1. Cs3RbTlBr5 in P1: LDA (remark: doubtful: it includes the strain energy of another functional's geometry) alloy formation enthalpy from the I4 parent compounds Cs₄TlBr₅ and Rb₄TlBr₅ 3.577 meV/atom